DFT results

PBEsol predicts that an As dopant on a Si site (As_Si) (next to 2 Ir, 2 Ni, 2 Pt and 2 Si) in iridium platinum nickel silicide (IrPtNi2Si4) in Pm (12.5% As-doped) has a density of states N(E) averaged over approximately EF ± 0.4 eV of 0.295 states/eV per atom.
LDA predicts that the Hf-Fe-In compound Hf6FeIn2 in P-62m has a density of states N(E) averaged over approximately EF ± 0.4 eV of 1.058 states/eV per atom.
PBEsol predicts that the Sc-Pt-Bi compound Sc2Pt9Bi in P4/mmm has a density of states N(E) averaged over approximately EF ± 0.4 eV of 0.505 states/eV per atom.
r2SCAN gives a Pb dopant on an Al site (Pb_Al) (site 4 of 5) in La-Ag-Al compound La2AgAl7 in P4mm (substituted fraction x = 1/28) a density of states N(E) averaged over approximately EF ± 0.4 eV of 0.367 states/eV per atom.
HSE06+D3(BJ) predicts that 2H-TaS2 has a density of states N(E) averaged over approximately EF ± 0.4 eV of 0.530 states/eV per atom.
r²SCAN+SOC gives Ni5SbGe2S8 in P-42m (middle impurity pair) a density of states N(E) averaged over approximately EF ± 0.4 eV of 0.716 states/eV per atom.
OFR2 gives Sb substituting for Ge (8-fold site) in Pd25Ge9 in P-3 (1 in 9) a density of states N(E) averaged over approximately EF ± 0.4 eV of 0.426 states/eV per atom.
AM05 predicts that a Ni dopant on a Pd site (Ni_Pd) in Ba-Ca-Pd compound BaCa3Pd in Pm-3m (substituted fraction x = 1/8) has a density of states N(E) averaged over approximately EF ± 0.4 eV of 0.779 states/eV per atom.
r²SCAN+SOC predicts that the Ag-Cu compound Ag4Cu in P4/mmm has a density of states N(E) averaged over approximately EF ± 0.4 eV of 0.265 states/eV per atom.
vdW-DF3-opt1 gives an I dopant on a Se site (I_Se) (site 2 of 2) in platinum selenide (Pt3Se4) in R-3m (substituted fraction x = 1/16) a density of states N(E) averaged over approximately EF ± 0.4 eV of 0.339 states/eV per atom.
TM gives Cd substituting for Al in MgLaPt4Al2 in R-3m (1 in 8) a density of states N(E) averaged over approximately EF ± 0.4 eV of 0.403 states/eV per atom.
HSE06 predicts that a neutral Cu vacancy defect (v_Cu) (site 3 of 3) in Ti-Cu-Al compound Ti5Cu3Al2 in P3m1 (40-atom supercell) has a density of states N(E) averaged over approximately EF ± 0.4 eV of 0.514 states/eV per atom.
r2SCAN gives a Co dopant on a Fe site (Co_Fe) in Fe-Pt-Ni compound FePt2Ni in P4/mmm (substituted fraction x = 1/8) a density of states N(E) averaged over approximately EF ± 0.4 eV of 0.633 states/eV per atom, a degree of spin polarisation around EF of -55.58 %, a net magnetic moment of the simulation cell (spin only) of 39.63 Bohr magnetons and a maximum local spin moment of 3.496 Bohr magnetons.
HISS predicts that magnesium silicide (Mg9Si5) in P63/m has a density of states N(E) averaged over approximately EF ± 0.4 eV of 0.028 states/eV per atom.
HSE06 gives a Cd dopant on an Al site (Cd_Al) in titanium aluminum arsenide (Ti6AlAs2) in P-62m (25% Cd-doped) a density of states N(E) averaged over approximately EF ± 0.4 eV of 0.447 states/eV per atom.
PBEsol predicts that a Be dopant on a Cr site (Be_Cr) (12-fold site) in chromium carbide (Cr23C6) in Fm-3m (substituted fraction x = 1/23) has a density of states N(E) averaged over approximately EF ± 0.4 eV of 0.828 states/eV per atom.
r2SCAN gives InAlGa6SrBa in Imm2 (remark: doubtful) a density of states N(E) averaged over approximately EF ± 0.4 eV of 0.292 states/eV per atom.
r2SCAN predicts that neutral Cu on the Pd site (Cu_Pd) (6-fold site) in palladium copper selenide (Pd5CuSe8) in I-4m2 (28-atom supercell) has a density of states N(E) averaged over approximately EF ± 0.4 eV of 0.502 states/eV per atom.
r2SCAN predicts that a neutral In vacancy defect (v_In) (site 1 of 3) in Rh-In compound RhIn6 in P4/mmm (28-atom supercell) has a density of states N(E) averaged over approximately EF ± 0.4 eV of 0.449 states/eV per atom.
r2SCAN gives a Hf dopant on a Ti site (Hf_Ti) (next to 12 Co, 2 Ta and 2 Ti) in Ti-Ta-Co compound Ti3TaCo8 in P-4m2 (substituted fraction x = 1/6) (remark: doubtful) a density of states N(E) averaged over approximately EF ± 0.4 eV of 1.076 states/eV per atom, a degree of spin polarisation around EF of -19.38 %, a net magnetic moment of the simulation cell (spin only) of 17.97 Bohr magnetons and a maximum local spin moment of 1.523 Bohr magnetons.
TPSS gives tin germanide (Sn2Ge3) in I41 a density of states N(E) averaged over approximately EF ± 0.4 eV of 0.058 states/eV per atom.
HSE06 gives a Sn dopant on a Ge site (Sn_Ge) in Ir4La2GeAs3 in P-4m2 (substituted fraction x = 1/4) a density of states N(E) averaged over approximately EF ± 0.4 eV of 0.363 states/eV per atom.
PBEsol gives In3AsSb2 in P1 a density of states N(E) averaged over approximately EF ± 0.4 eV of 0.380 states/eV per atom.
BEEF-vdW gives a neutral U vacancy defect (v_U) in U-Pd-Al compound UPd2Al3 in P6/mmm (36-atom supercell) (remark: not the ground state) a density of states N(E) averaged over approximately EF ± 0.4 eV of 0.927 states/eV per atom, a degree of spin polarisation around EF of 46.24 %, a net magnetic moment of the simulation cell (spin only) of 12.7 Bohr magnetons and a maximum local spin moment of 2.381 Bohr magnetons.